Calculated properties

formula & symmetry & system & theory & result & measured \\
\hline
Mo1 Ti4 & I4/m & uniaxially strained by +1.5% along [100] & GGA-PBEsol & atomic volume 16.2 Å^3/atom & - \\
Hg4 Mg2 Te7 Zn1 & R3m & - & HSE & calculated direct band gap 0.646 eV & - \\
C2 Fe1 Sc1 & Amm2 & same cell size and shape as ErFeC$_{2}$ & HSE & calculated bandgap 0.00 eV & - \\
H1 Nd1 S1 & P4/nmm & - & HSE & largest local magnetic moment (spin contribution) 2.842 μB & - \\
Ir1 Se2 & Pa$\bar{3}$ & - & r²SCAN & Hill-averaged Poisson ratio 0.298; polycrystalline P-wave velocity 4.774 km/s; polycrystalline transverse sound velocity 2.562 km/s; Debye temperature Θ$_{D}$ from the average sound velocity 322.2 K & - \\
F3 In1 & R$\bar{3}$c & biaxial ε$_{∥}$ = -3%, (0001) plane & PBEsol+D3(BJ) & calculated direct band gap 4.092 eV & unstrained F3 In1 (R-3c): band gap = 8.2 eV \\
Cd4 Cs1 O2 Rb3 Se4 & P1 & - & r²SCAN & E$_{form}$ -1.18 eV/atom & - \\
Cr1 N4 Ru1 V2 & P3m1 & uniaxially strained by -3.6% along [1$\bar{1}$00] & LAK & average DOS within approximately ±0.2 eV of the Fermi level 0.557 states/eV per atom & - \\
Cu1 Ru4 Ta3 & Pmmm & uniaxially strained by +2% along [001] & r²SCAN & average DOS within approximately ±0.2 eV of the Fermi level 0.296 states/eV per atom; E$_{strained}$ − E$_{unstrained}$ 4.604 meV atom⁻¹; axial stress under uniaxial loading (tensile positive) 5.068 GPa & - \\
C2 S5 Se1 Tl4 & C2 & - & GGA-PBEsol & atomic volume 24.3 Å^3/atom & - \\
Nb1 O8 Ti1 V2 & P2/m & P = 2.5 GPa & GGA-PBEsol & average DOS within approximately ±0.4 eV of the Fermi level 0.503 states/eV per atom; spin polarization around the Fermi energy 83.34 %; largest local magnetic moment (spin contribution) 1.220 μB & - \\
A15 Nb$_{3}$Sn & - & -3% biaxial (110) strain at constant perpendicular cell length & GGA-PBEsol & E$_{strained}$ − E$_{unstrained}$ 40.79 meV atom⁻¹; average in-plane stress (tensile positive) -13.50 GPa & - \\